Simulation summary

[rev-vdW-DF2//r2SCAN+rVV10] amorphous Ta2O5 with 4.7 OH/nm², reaction [C4H9O3P]H* + Hf(NMe2)4 → [C4H9O3P]Hf(NMe2)3* + HNMe2 (Hf(NMe2)4 = tetrakis(dimethylamido)hafnium) at a full inhibitor layer of butylphosphonic acid (bound by BuPO3H2 + OH* → PC4H10O3* + H2O; 4.7 per nm²), 1.27 nm² cell (remark: not checked against measurements; one patch of a glass that a learned potential made; the separated products may be too high; the slab has a lower form): energy of the separated products relative to the separated reactants = 0.30 eV
[PW6B95-D3(BJ)//ωB97X-D3(BJ)] gas-phase protolysis Si(CH3)3(N(CH3)2) + HCl → SiCl(CH3)2(N(CH3)2) + CH4: reaction enthalpy ΔH_r (298 K) = -126.8 kJ/mol
[RPBE//r2SCAN+rVV10] α-cristobalite SiO2(101) with 4.9 single silanols per nm², etch step (*O)3Zr(OH) + HCl(g) → (*O)3ZrCl + H2O(g) (HCl replacing OH; Zr in place of the reacting Si atom), 1.63 nm² cell (remark: r2SCAN+rVV10 missed its lab check on barriers; a higher saddle may lie on the way; the saddle covers only a later part of the step; the saddle may be that of another motion): activation barrier with respect to the path's initial configuration = 0.17 eV, ΔE_TS vs. isolated reactants = -0.61 eV, overall energy barrier (largest increase from any state to a subsequent one, including desorption) = 0.33 eV
[ωB97X-D3(BJ)] gaseous CHFClI, name: chlorofluoroiodomethane: d(C–H) = 1.086 Å, d(C–F) = 1.353 Å, d(C–Cl) = 1.754 Å, d(C–I) = 2.126 Å, θ(Cl–C–F) = 110 degrees, θ(Cl–C–H) = 109 degrees
[a mean-field microkinetic model on r2SCAN+rVV10//rev-vdW-DF2 (worse than guessing on published processes)] MoSi2 film grown by thermal ALD from successive MoCl4, Si2Cl6 and H2 exposures, in that order, on Si-terminated tetragonal-phase MoSi2(112), doses: 10 Pa for 2 s then 100 Pa for 10 s then 100 Pa for 10 s, with 5 s purges (remark: this model missed its lab check; some by-products' volatility is assumed; no growth of MoSi2; that may be false, as this functional puts deposition too far uphill): net GPC (Mo, 100 °C) = 0.00 atoms/nm², net GPC (Si, 100 °C) = 0.00 atoms/nm², net GPC (Mo, 200 °C) = 0.00 atoms/nm², net GPC (Si, 200 °C) = 0.00 atoms/nm²
[HSE06-D3(BJ)//r2SCAN+rVV10] amorphous TiO2 with 4.1 OH per nm², reaction O-[C4H12NSi]* + Ti(NMe2)4 → O-Ti(NMe2)3* + [C4H12NSi]NMe2* (Ti(NMe2)4 = tetrakis(dimethylamido)titanium) at a full inhibitor layer of bis(dimethylamino)dimethylsilane (bound by SiMe2(NMe2)2 + H* → SiC4H12N* + C2H7N; 2.0 per nm²), less one molecule per cell,, 1.46 nm² cell (remark: not checked against measurements; from a constrained structure, not a true saddle; one patch of a glass that a learned potential made; the true top may be higher): saddle-point energy relative to the isolated reactants = 0.28 eV, energy barrier with respect to the adsorbed state = 1.91 eV
[LDA] Zn-doped monoclinic Hf0.5Zr0.5O2 (P21/c) with Zn on 3.12% of cation sites and charge-compensating vacancies on 1.56% of O sites, clamped to the polar phase's (001) plane at 0% biaxial strain, in its own lowest orientation, one quasi-random Zr16Hf15ZnO63 cell (remark: not checked against measurements): average clamped static dielectric constant = 18.3, static relative permittivity perpendicular to the film plane, strain held fixed, long axis along the normal and twofold axis lying in the plane = 15.4, mean electronic dielectric constant = 5.12, smallest eigenvalue of the static ε_r tensor at zero strain change = 15.1, intermediate principal static dielectric constant (strain-clamped) = 19.5, largest principal low-frequency dielectric constant, clamped (fixed strain) = 20.3
[r2SCAN-D4//PBE0-D3(BJ)] gas-phase reaction Pt(CO)3(PF3) → Pt(CO)2(PF3) + CO (remark: not checked against measurements): enthalpy of bond dissociation at 298 K = 85.8 kJ/mol